Computed values

AgPdF4 (space group P21/c) was studied in DFT-r2SCAN, where its electron DOS effective mass equals 2.8 m0, its conduction band effective density of states N$_c$ at 300 K equals 1.2e+20 cm⁻³, its energy of the next same-spin conduction band above the lowest conduction band equals 0.00 eV, its hole eff. mass equals 3.6 m0, its m*$_{DOS}$,h equals 4.4 m0 and its effective density of states for holes at T = 300 K equals 2.3e+20 cm⁻³.

monoclinic Na$_3$BP$_2$ (space group P2$_1$/c) was studied in DFT-r2SCAN, where its electron DOS effective mass equals 2.1 m0, its conduction band effective density of states N$_c$ at 300 K equals 7.4e+19 cm⁻³, its energy of the next conduction band above the lowest one equals 0.06 eV, its hole eff. mass equals 1.4 m0, its m*$_{DOS}$,h equals 1.6 m0 and its effective density of states for holes at T = 300 K equals 5e+19 cm⁻³.

tetragonal palladium selenide PdSe (space group P4$_2$/mbc) was studied in DFT-r2SCAN, where its electron DOS effective mass equals 0.79 m0, its conduction band effective density of states N$_c$ at 300 K equals 1.8e+19 cm⁻³, its energy of the next conduction band above the lowest one equals 0.00 eV, its hole eff. mass equals 1.6 m0, its m*$_{DOS}$,h equals 1.7 m0 and its effective density of states for holes at T = 300 K equals 5.5e+19 cm⁻³.

monoclinic C$_{16}$H$_{12}$Cu$_2$HgI$_4$N$_2$S (space group C2/c) was studied in r2SCAN+rVV10, where its electron DOS effective mass equals 0.64 m0, its conduction band effective density of states N$_c$ at 300 K equals 1.3e+19 cm⁻³, its energy of the next conduction band above the lowest one equals 0.17 eV, its hole eff. mass equals 21 m0, its m*$_{DOS}$,h equals 11 m0 and its effective density of states for holes at T = 300 K equals 9.4e+20 cm⁻³.

Within r2SCAN+rVV10, trigonal rubidium platinum mercury hydride Rb$_2$PtHgH$_6$ (space group P$\bar{3}$m1) is found to have an electron DOS effective mass of 1.6 m0, a conduction band effective density of states N$_c$ at 300 K of 5e+19 cm⁻³, an energy of the next conduction band above the lowest one of 1.05 eV, a hole eff. mass of 0.88 m0, a m*$_{DOS}$,h of 2.3 m0 and an effective density of states for holes at T = 300 K of 9e+19 cm⁻³.

Within r2SCAN+rVV10, orthorhombic CrAsS$_3$ (space group Pnma) is found to have an electron DOS effective mass of 1.6 m0, a conduction band effective density of states N$_c$ at 300 K of 5.3e+19 cm⁻³, an energy of the next same-spin conduction band above the lowest conduction band of 0.00 eV, a hole eff. mass of 1.6 m0, a m*$_{DOS}$,h of 2.2 m0 and an effective density of states for holes at T = 300 K of 8e+19 cm⁻³.

triclinic Ti$_2$ON$_2$ (space group P1) was studied in DFT-r2SCAN, where its electron DOS effective mass equals 1.0 m0, its conduction band effective density of states N$_c$ at 300 K equals 2.6e+19 cm⁻³, its energy of the next conduction band above the lowest one equals 0.61 eV, its hole eff. mass equals 1.7 m0, its m*$_{DOS}$,h equals 3.6 m0 and its effective density of states for holes at T = 300 K equals 1.7e+20 cm⁻³.

chalcopyrite BeSnN$_2$ was studied in DFT-r2SCAN, where its electron DOS effective mass equals 0.21 m0, its conduction band effective density of states N$_c$ at 300 K equals 2.5e+18 cm⁻³, its energy of the next conduction band above the lowest one equals 1.31 eV, its hole eff. mass equals 0.81 m0, its m*$_{DOS}$,h equals 1.9 m0 and its effective density of states for holes at T = 300 K equals 6.7e+19 cm⁻³.

monoclinic Fe$_3$Te$_3$O$_9$(TeO$_3$) (space group P2$_1$/c) was studied in r2SCAN+U, where its electron DOS effective mass equals 19 m0, its conduction band effective density of states N$_c$ at 300 K equals 2.1e+21 cm⁻³, its energy of the next same-spin conduction band above the lowest conduction band equals 0.00 eV, its hole eff. mass equals 6.0 m0, its m*$_{DOS}$,h equals 9.2 m0 and its effective density of states for holes at T = 300 K equals 7e+20 cm⁻³.

Within r2SCAN+U, Sr3Fe2O5 (space group Cmmm) is found to have an electron DOS effective mass of 1.4 m0, a conduction band effective density of states N$_c$ at 300 K of 4.1e+19 cm⁻³, an energy of the next same-spin conduction band above the lowest conduction band of 0.91 eV, a hole eff. mass of 1.8 m0, a m*$_{DOS}$,h of 6.7 m0 and an effective density of states for holes at T = 300 K of 4.3e+20 cm⁻³.

orthorhombic KVO$_2$(SO$_4$)·H$_2$O (space group P2$_1$2$_1$2$_1$) was studied in DFT-r2SCAN, where its electron DOS effective mass equals 9.1 m0, its conduction band effective density of states N$_c$ at 300 K equals 6.9e+20 cm⁻³, its energy of the next conduction band above the lowest one equals 0.00 eV, its hole eff. mass equals 7.8 m0, its m*$_{DOS}$,h equals 9.8 m0 and its effective density of states for holes at T = 300 K equals 7.7e+20 cm⁻³.

trigonal bismuth indium tungsten oxide BiInWO$_6$ (space group P$\bar{3}$1c) was studied in DFT-r2SCAN, where its electron DOS effective mass equals 1.4 m0, its conduction band effective density of states N$_c$ at 300 K equals 4e+19 cm⁻³, its energy of the next conduction band above the lowest one equals 0.66 eV, its hole eff. mass equals 0.57 m0, its m*$_{DOS}$,h equals 0.55 m0 and its effective density of states for holes at T = 300 K equals 1e+19 cm⁻³.

Within r2SCAN+rVV10, CmHCl2 (space group R3m) is found to have an electron DOS effective mass of 13 m0, a conduction band effective density of states N$_c$ at 300 K of 1.1e+21 cm⁻³, an energy of the next same-spin conduction band above the lowest conduction band of 0.10 eV, a hole eff. mass of 1.9 m0, a m*$_{DOS}$,h of 2.0 m0 and an effective density of states for holes at T = 300 K of 7.3e+19 cm⁻³.

orthorhombic manganese indium gallium oxide MnInGaO$_4$ (space group Imma) was studied in r2SCAN+U, where its electron DOS effective mass equals 0.26 m0, its conduction band effective density of states N$_c$ at 300 K equals 3.3e+18 cm⁻³, its energy of the next same-spin conduction band above the lowest conduction band equals 2.51 eV, its hole eff. mass equals 1.9 m0, its m*$_{DOS}$,h equals 4.4 m0 and its effective density of states for holes at T = 300 K equals 2.3e+20 cm⁻³.

Within r2SCAN+rVV10, Sn(BF4)I (space group C2/m) is found to have an electron DOS effective mass of 1.9 m0, a conduction band effective density of states N$_c$ at 300 K of 6.4e+19 cm⁻³, an energy of the next conduction band above the lowest one of 0.35 eV, a hole eff. mass of 2.6 m0, a m*$_{DOS}$,h of 5.6 m0 and an effective density of states for holes at T = 300 K of 3.3e+20 cm⁻³.

Within DFT-r2SCAN, monoclinic lithium plutonium fluoride Li$_2$PuF$_8$ (space group C2/m) is found to have an electron DOS effective mass of 11 m0, a conduction band effective density of states N$_c$ at 300 K of 9.2e+20 cm⁻³, an energy of the next same-spin conduction band above the lowest conduction band of 0.32 eV, a separation between the spin-up and spin-down conduction band minima of 1.40 eV, a hole eff. mass of 7.8 m0 and a m*$_{DOS}$,h of 4.6 m0.

Within DFT-r2SCAN, orthorhombic strontium zirconium oxide Sr$_4$Zr$_3$O$_{10}$ (space group Pbca) is found to have an electron DOS effective mass of 0.93 m0, a conduction band effective density of states N$_c$ at 300 K of 2.2e+19 cm⁻³, an energy of the next conduction band above the lowest one of 0.00 eV, a hole eff. mass of 7.2 m0, a m*$_{DOS}$,h of 13 m0 and an effective density of states for holes at T = 300 K of 1.1e+21 cm⁻³.

Within DFT-r2SCAN, Sr2ZnTiS5 (space group Cmc21) is found to have an electron DOS effective mass of 2.5 m0, a conduction band effective density of states N$_c$ at 300 K of 1e+20 cm⁻³, an energy of the next conduction band above the lowest one of 0.00 eV, a hole eff. mass of 1.1 m0, a m*$_{DOS}$,h of 1.5 m0 and an effective density of states for holes at T = 300 K of 4.8e+19 cm⁻³.

Within r2SCAN+rVV10, RbSrPSe4 (space group P21/m) is found to have an electron DOS effective mass of 0.76 m0, a conduction band effective density of states N$_c$ at 300 K of 1.7e+19 cm⁻³, an energy of the next conduction band above the lowest one of 0.39 eV, a hole eff. mass of 1.0 m0, a m*$_{DOS}$,h of 3.3 m0 and an effective density of states for holes at T = 300 K of 1.5e+20 cm⁻³.

Within r2SCAN+U, rhombohedral potassium mercury uranium iodide K$_2$HgUI$_6$ (space group R3) is found to have an electron DOS effective mass of 10 m0, a conduction band effective density of states N$_c$ at 300 K of 8.5e+20 cm⁻³, an energy of the next same-spin conduction band above the lowest conduction band of 0.00 eV, a separation between the spin-up and spin-down conduction band minima of 1.13 eV, a hole eff. mass of 1.4 m0 and a m*$_{DOS}$,h of 0.86 m0.

tetragonal cesium platinum sulfide Cs$_4$PtS (space group P4/mmm) was studied in DFT-r2SCAN, where its electron DOS effective mass equals 0.42 m0, its conduction band effective density of states N$_c$ at 300 K equals 6.9e+18 cm⁻³, its energy of the next conduction band above the lowest one equals 1.49 eV, its hole eff. mass equals 9.7 m0, its m*$_{DOS}$,h equals 14 m0 and its effective density of states for holes at T = 300 K equals 1.3e+21 cm⁻³.

orthorhombic Rb(NH$_3$)$_2$Cl (space group Ibam) was studied in r2SCAN+rVV10, where its electron DOS effective mass equals 0.43 m0, its conduction band effective density of states N$_c$ at 300 K equals 7e+18 cm⁻³, its energy of the next conduction band above the lowest one equals 1.00 eV, its hole eff. mass equals 3.4 m0, its m*$_{DOS}$,h equals 3.4 m0 and its effective density of states for holes at T = 300 K equals 1.6e+20 cm⁻³.

Within DFT-r2SCAN, CdZn2(PO4)2 (space group P-1) is found to have an electron DOS effective mass of 0.44 m0, a conduction band effective density of states N$_c$ at 300 K of 7.4e+18 cm⁻³, an energy of the next conduction band above the lowest one of 3.09 eV, a hole eff. mass of 1.8 m0, a m*$_{DOS}$,h of 3.0 m0 and an effective density of states for holes at T = 300 K of 1.3e+20 cm⁻³.

Within DFT-r2SCAN, BaZnP14 (space group Pnma) is found to have an electron DOS effective mass of 3.7 m0, a conduction band effective density of states N$_c$ at 300 K of 1.8e+20 cm⁻³, an energy of the next conduction band above the lowest one of 0.00 eV, a hole eff. mass of 2.6 m0, a m*$_{DOS}$,h of 2.3 m0 and an effective density of states for holes at T = 300 K of 9e+19 cm⁻³.

Within r2SCAN+rVV10, tetragonal CsAgBrCl (space group P4/nmm) is found to have an electron DOS effective mass of 0.32 m0, a conduction band effective density of states N$_c$ at 300 K of 4.5e+18 cm⁻³, an energy of the next conduction band above the lowest one of 0.48 eV, a hole eff. mass of 1.1 m0, a m*$_{DOS}$,h of 4.3 m0 and an effective density of states for holes at T = 300 K of 2.2e+20 cm⁻³.

monoclinic lithium neodymium holmium telluride Li$_3$NdHo$_2$Te$_6$ (space group C2/m) was studied in r2SCAN+rVV10, where its electron DOS effective mass equals 1.1 m0, its conduction band effective density of states N$_c$ at 300 K equals 2.7e+19 cm⁻³, its energy of the next conduction band above the lowest one equals 0.38 eV, its hole eff. mass equals 0.55 m0, its m*$_{DOS}$,h equals 1.4 m0 and its effective density of states for holes at T = 300 K equals 4e+19 cm⁻³.

Within DFT-r2SCAN, La2SnO5 (space group Pbam) is found to have an electron DOS effective mass of 0.44 m0, a conduction band effective density of states N$_c$ at 300 K of 7.2e+18 cm⁻³, an energy of the next conduction band above the lowest one of 0.26 eV, a hole eff. mass of 2.3 m0, a m*$_{DOS}$,h of 3.7 m0 and an effective density of states for holes at T = 300 K of 1.8e+20 cm⁻³.

orthorhombic lanthanum manganese nitride LaMnN$_2$ (space group Pmmn) was studied in DFT-r2SCAN, where its electron DOS effective mass equals 0.88 m0, its conduction band effective density of states N$_c$ at 300 K equals 2.1e+19 cm⁻³, its energy of the next same-spin conduction band above the lowest conduction band equals 0.20 eV, its hole eff. mass equals 2.4 m0, its m*$_{DOS}$,h equals 4.9 m0 and its effective density of states for holes at T = 300 K equals 2.7e+20 cm⁻³.

Within r2SCAN+rVV10, Ba6N3H2I (space group P-3m1) is found to have an electron DOS effective mass of 1.8 m0, a conduction band effective density of states N$_c$ at 300 K of 6e+19 cm⁻³, an energy of the next conduction band above the lowest one of 0.03 eV, a hole eff. mass of 1.8 m0, a m*$_{DOS}$,h of 5.2 m0 and an effective density of states for holes at T = 300 K of 3e+20 cm⁻³.

Within DFT-r2SCAN, monoclinic zinc indium gallium oxide Zn$_3$InGaO$_6$ (space group Cm) is found to have an electron DOS effective mass of 0.23 m0, a conduction band effective density of states N$_c$ at 300 K of 2.7e+18 cm⁻³, an energy of the next conduction band above the lowest one of 1.43 eV, a hole eff. mass of 8.7 m0, a m*$_{DOS}$,h of 9.4 m0 and an effective density of states for holes at T = 300 K of 7.3e+20 cm⁻³.

Within DFT-r2SCAN, monoclinic Gd$_4$N$_2$SeS$_2$ (space group C2/m) is found to have an electron DOS effective mass of 1.6 m0, a conduction band effective density of states N$_c$ at 300 K of 5.2e+19 cm⁻³, an energy of the next same-spin conduction band above the lowest conduction band of 0.83 eV, a hole eff. mass of 0.80 m0, a m*$_{DOS}$,h of 1.2 m0 and an effective density of states for holes at T = 300 K of 3.2e+19 cm⁻³.

rhombohedral Zn$_2$TeSe (space group R3m) was studied in r2SCAN+rVV10, where its electron DOS effective mass equals 0.13 m0, its conduction band effective density of states N$_c$ at 300 K equals 1.2e+18 cm⁻³, its energy of the next conduction band above the lowest one equals 1.76 eV, its hole eff. mass equals 0.46 m0, its m*$_{DOS}$,h equals 1.1 m0 and its effective density of states for holes at T = 300 K equals 3e+19 cm⁻³.